DFT results

With r2SCAN molecular dynamics, we obtain for the recoil ejection of F from the surface of initially clean Al(111) with 21.8 F atoms added per nm² (kick along the outward normal to the F atom, which has 2 F-Al bonds to the surface and is outermost, 0.83 nm² cell at 0 K, one trajectory after a recoil of 9.782 eV) (remark: the fragment may still share charge with the slab where its flight was stopped) a strongest attractive force pulling the fluorine atom back towards the surface of 4.25 eV/Å, a height of the F atom above its initial position when the force peaks of 0.80 Å, an exit angle relative to the surface normal as the fluorine breaks free of 9 deg, an E_∥ of F as it clears the surface of 0.05 eV, a slab kinetic energy at the moment of F escape of 1.05 eV and a max atomic displacement (slab atoms, at the time of F escape) of 0.72 Å.